Computed values

r²SCAN gives an Co atom inserted into amorphous TiSi2O6 (Fermi level at mid-gap) (remark: not checked against measurements; a learned potential made the glass) an energetically favoured charge state of 2 e.